Calculated properties

formula	system	method	remark	result
gas-phase dissociation ScH(NMe2)2 → Sc(NMe2)2 + H	-	B2GP-PLYP-D3(BJ)//ωB97X-D3(BJ)	not checked against measurements	bond dissociation energy at 0 K 3.13 eV
a-InGaO (In:Ga = 2:1)	mean spectrum of 8 random O atoms, defect-free, quenched sample 6, 1 eV broadening, energy scale calibrated to ZnO's measured peak	r²SCAN with half a core hole	not checked against measurements; a learned potential made the glass	peak cross-section of the O K-edge absorption (1st of 2 peaks) 0.97 Mb; peak cross-section of the O K-edge absorption (2nd of 2 peaks) 0.91 Mb
amorphous 1:1:4 indium-gallium-zinc oxide	O atom (bonded to 1 In and 3 Zn; 4.00 Å from the defect) at interstitial H (charge -1; as H on metal; nearest metals Zn at 1.7 Å, In at 2.0 Å, Zn at 2.8 Å, In at 3.3 Å and Zn at 3.4 Å)	DFT-r2SCAN	such values missed their lab check; a learned potential made the glass; usually not the lowest form at this charge	quadrupole coupling C_Q of ¹⁷O -3.04 MHz; field-gradient asymmetry η 0.36
hydroxylated α-Al2O3(0001), with 15.3 bridging OH per nm²	band of the bend of CH bonded to two C and Ru (mixed with the C-C stretch of CH bonded to two C and Ru; the 3rd highest in wavenumber of 5 such; 3 modes per cell) at the reacting site after the step O-H* + Ru(EtCp)2 → O-Ru(EtCp)* + EtCpH, 1.4 nm² cell	DFT-PBEsol	such values missed their lab check in r2SCAN+rVV10; the product may have lower forms	harmonic wavenumber (intensity-weighted mean) 999 cm-1
the reaction SiH3CH3* → CH3* + SiH3* on Co/Si-terminated CoSi(100) precovered with 20.5 Co per nm²	1.17 nm² cell	harmonic transition-state theory on optB88-vdW//rev-vdW-DF2	the same calculation in rev-vdW-DF2 missed its lab check on clean surfaces' barriers; the path may rise further; only an estimate, as no saddle converged; further bonds break past the saddle	log10 of the reaction probability per collision from the gas (300 °C) 0.0
reaction HCOOH* + F* → HCOO* + HF* on Rh(111) precovered with 9.9 F per nm²	1.01 nm² cell	harmonic transition-state theory on rev-vdW-DF2	this method missed its lab check on clean surfaces' barriers; only an estimate, as no saddle converged	log10 of the forward rate constant in s⁻¹ (200 °C, per site at unit coverages) 7.0; log10 of the forward rate constant in s⁻¹ (300 °C, per site at unit coverages) 7.9; log10 of the forward rate constant in s⁻¹ (400 °C, per site at unit coverages) 8.5
pristine β-Si$_3$N$_4$(0001)	surface Si atom (bonded to 3 N, and to O of the adsorbate; 0.3 Å below the adsorbate-free surface's top heavy atom; Si-N 1.70 to 1.77 Å, Si-adsorbate O 1.69 Å) beside intact adsorbed CoCp(CO)2, coverage 0.67 per nm²	r²SCAN on r²SCAN+rVV10 geometries	the surface is metastable, as it has a lower form	Bader charge of Si (ground state) 3.07 e; Bader charge of Si (with the core hole, counting its charge) 2.99 e
bare rutile SnO$_2$(110)	ordered monolayer of the thiol C7H8S (R-SH → RS* + H*, R = benzyl, H* on a surface anion), 2.33 molecules per nm², 1 per cell	r²SCAN+rVV10 on rev-vdW-DF2 geometries	this kind of calculation missed its lab check; sensitive to the slab's thickness; such changes were mostly too negative	change in work function on coating (the step in the vacuum level, with no band bending) -0.92 eV
F in place of one Ni atom 3.4 Å below the ferromagnetic Ni(100) surface	-	r²SCAN+rVV10 on rescaled rev-vdW-DF2 geometries	the same calculation in rev-vdW-DF2 missed its lab check on pure metals	substitution energy (F taken from gaseous HF minus ½ H2, Ni returned to ferromagnetic solid Ni) 2.88 eV; segregation energy (from the like site 5.2 Å deep, negative if this site is favored) -0.08 eV
anatase TiO$_2$:W (I41/amd) with W_Ti on 6.25% of Ti sites, 1.8×10²¹ cm⁻³	periodic array of neutral dopants, at the undoped r2SCAN lattice, no spin-orbit coupling	LAK on r²SCAN geometries	not checked against measurements; the conduction band edge is ill-defined	shift on doping of the lowest level into which the conduction band edge splits (majority spin) -0.414 eV; spectral weight of the lowest level into which the conduction band edge splits (majority spin) 49 %; shift on doping of the second-lowest level into which the conduction band edge splits (majority spin) 0.153 eV; spectral weight of the second-lowest level into which the conduction band edge splits (majority spin) 47 %
Zn-substituted BAs (F-43m, B-site dopant fraction 3.12%, dopant concentration 1.1×10²¹ cm⁻³)	periodic array of neutral dopants, at the undoped r2SCAN lattice, no spin-orbit coupling	HSE06 on r²SCAN geometries	not checked against measurements	band velocity relative to the undoped band's (corrected for the array's band folding, at the Fermi surface) 0.96; spectral weight kept by the unfolded band (at the Fermi surface) 75 %; share of the band on Zn (at the Fermi surface) 6.5 %; share of the band on the replaced atom before doping (at the Fermi surface) 1.4 %
elementary step cyclo[CH$_2$CH$_2$CH$_2$CH$_2$CH$_2$CH$_2$CH$_2$CH]* → cyclo[CH$_2$CH$_2$CH$_2$CH$_2$CH$_2$CH$_2$CHCH]* + H* on the Pt(111) surface	-	harmonic transition-state theory on optB88-vdW//rev-vdW-DF2	the same calculation in rev-vdW-DF2 missed its lab check on barriers	log10 of the forward rate constant in s⁻¹ (200 °C) 7.0; log10 of the forward rate constant in s⁻¹ (300 °C) 8.1; log10 of the forward rate constant in s⁻¹ (400 °C) 8.9; log10 of the backward rate constant in s⁻¹ (300 °C, per site at unit coverages) 4.5